Calculations on an O atom (bonded to 2 In and 1 Zn at 1.87 to 2.14 Å) in a-InGaZnO (In:Ga:Zn = 4:1:1) (quenched sample no. 1, free of defects) with r2SCAN with semicore states (remark: such values missed their lab check; a learned potential made the glass) yield a ¹⁷O quadrupole coupling constant (C_Q) of 5.07 MHz.

With LAK on r2SCAN geometries, we obtain for an O atom (bonded to 2 In and 2 Zn; 3.07 Å from the defect) at an O vacancy holding one H (charge -1; as H on metal; the missing O was bonded to 2 In and 2 Zn; nearest metals In at 1.6 Å, In at 1.9 Å, In at 2.5 Å, Zn at 2.5 Å and Zn at 2.8 Å) in a-InGaZnO (In:Ga:Zn = 5:1:6) (remark: such values missed their lab check; a learned potential made the glass; it may ionize in a larger cell; metals trap two of the electrons, and in HSE06 such forms are almost never as stable as charge +1; includes a lasting rearrangement of the glass; the sign means little, as η is near 1) a ¹⁷O quadrupole coupling constant (C_Q) of 2.55 MHz.

Calculations on an O atom (bonded to 1 In, 1 Ga and 1 Zn; 3.90 Å from the defect) at an O vacancy (charge 0; the missing O was bonded to 1 In and 2 Zn; nearest metals Zn at 1.7 Å, Zn at 1.7 Å, In at 2.5 Å, Ga at 3.6 Å and Zn at 3.6 Å) in a-InGaZnO$_4$ model prepared by cooling at 270 K/ps with HSE06 on r2SCAN geometries (remark: such values missed their lab check; a learned potential made the glass) yield a ¹⁷O quadrupole coupling constant (C_Q) of 3.48 MHz.

Calculations on an O atom (neighbours In at 2.09 Å (which has 5 O), In at 2.12 Å (4 O), In at 2.18 Å (6 O), In at 2.53 Å (6 O); 2.87 Å from the defect) at interstitial H (charge -1; as H on metal; nearest metals In at 1.7 Å, Zn at 2.3 Å, Ga at 3.0 Å, In at 3.4 Å and In at 3.4 Å) in a-InGaZnO (In:Ga:Zn = 2:1:1) with LAK on r2SCAN geometries (remark: such values missed their lab check; a learned potential made the glass; usually not the lowest form at this charge) yield a ¹⁷O quadrupole coupling constant (C_Q) of 3.23 MHz and an EFG tensor asymmetry of 0.33.

With r²SCAN, we obtain for an O atom (bonded to 4 Zn; to 5 Zn without the defect; 2.54 Å from the defect) at an O vacancy holding one H (charge +1; as H on metal; the missing O was bonded to 4 Zn; nearest metals Zn at 2.0 Å, Zn at 2.1 Å, Zn at 2.2 Å, Zn at 2.6 Å and Zn at 3.6 Å) in amorphous indium zinc oxide with an atomic In:Zn ratio of 1:5 (remark: such values missed their lab check; a learned potential made the glass; includes a lasting rearrangement of the glass) a ¹⁷O quadrupole coupling constant (C_Q) of 5.99 MHz and an EFG tensor asymmetry of 0.38.

With HSE06 on r2SCAN geometries, we obtain for an O atom (bonded to 1 In, 1 Ga and 1 Zn; 3.25 Å from the defect) at interstitial H (charge +1; as a hydroxyl; nearest metals Ga at 2.5 Å, Zn at 2.6 Å, Zn at 2.6 Å, Zn at 2.7 Å and Zn at 2.7 Å) in amorphous In-Ga-Zn oxide (In:Ga:Zn = 1:3:2) (remark: such values missed their lab check; a learned potential made the glass) a ¹⁷O quadrupole coupling constant (C_Q) of 5.63 MHz.

With HSE06 on r2SCAN geometries, we obtain for an O atom (bonded to 2 In and 2 Zn; 2.92 Å from the defect) at an O vacancy holding one H (charge +1; as H on metal; the missing O was bonded to 2 In, 1 Ga and 1 Zn; nearest metals In at 1.8 Å, Zn at 2.2 Å, Ga at 2.2 Å, In at 2.5 Å and Zn at 3.4 Å) in a-InGaZnO (In:Ga:Zn = 1:3:6) (remark: such values missed their lab check; a learned potential made the glass; includes a lasting rearrangement of the glass) a ¹⁷O quadrupole coupling constant (C_Q) of -1.06 MHz.

With LAK on r2SCAN geometries, we obtain for an O atom (bonded to 3 In at 2.02 to 2.27 Å) in amorphous indium zinc oxide with an atomic In:Zn ratio of 1:1 (quenched sample no. 2, free of defects) (remark: such values missed their lab check; a learned potential made the glass) a ¹⁷O quadrupole coupling constant (C_Q) of 5.68 MHz.

With HSE06 on r2SCAN geometries, we obtain for an O atom (bonded to 2 In and 1 Zn; 2.87 Å from the defect) at interstitial H (charge -1; as a hydroxyl; nearest metals Ga at 2.5 Å, In at 2.7 Å, Ga at 2.8 Å, In at 3.0 Å and Zn at 3.1 Å) in a-InGaZnO (In:Ga:Zn = 1:1:2) (remark: such values missed their lab check; a learned potential made the glass; the structure isn't a minimum in HSE06; metals trap two of the electrons, and in HSE06 such forms are almost never as stable as charge +1; includes a lasting rearrangement of the glass) a ¹⁷O quadrupole coupling constant (C_Q) of 5.91 MHz.

Calculations on an O atom (bonded to 2 In and 2 Zn; 3.75 Å from the defect) at interstitial H (charge +1; as a hydroxyl; nearest metals Ga at 2.3 Å, Ga at 2.3 Å, Zn at 2.4 Å, Zn at 2.5 Å and In at 2.6 Å) in a-InGaZnO (In:Ga:Zn = 2:2:1) with HSE06 on r2SCAN geometries (remark: such values missed their lab check; a learned potential made the glass; includes a lasting rearrangement of the glass) yield a ¹⁷O quadrupole coupling constant (C_Q) of 3.92 MHz.

With r²SCAN, we obtain for an O atom (bonded to 3 Zn; to 4 Zn without the defect; 3.31 Å from the defect) at interstitial H (charge -1; as a hydroxyl; nearest metals Zn at 2.4 Å, Zn at 2.4 Å, Zn at 2.6 Å, Zn at 2.6 Å and Zn at 2.7 Å) in amorphous gallium zinc oxide with an atomic Ga:Zn ratio of 1:5 (remark: such values missed their lab check; a learned potential made the glass; metals trap two of the electrons, and in HSE06 such forms are almost never as stable as charge +1; includes a lasting rearrangement of the glass) a ¹⁷O quadrupole coupling constant (C_Q) of 4.34 MHz and an EFG tensor asymmetry of 0.45.

With LAK on r2SCAN geometries, we obtain for an O atom (bonded to 4 In; 3.23 Å from the defect) at interstitial H (charge +1; as a hydroxyl; nearest metals Ga at 2.4 Å, In at 2.5 Å, Ga at 2.5 Å, In at 2.6 Å and In at 3.3 Å) in amorphous indium gallium oxide with an atomic In:Ga ratio of 3:1 (remark: such values missed their lab check; a learned potential made the glass) a ¹⁷O quadrupole coupling constant (C_Q) of 3.04 MHz.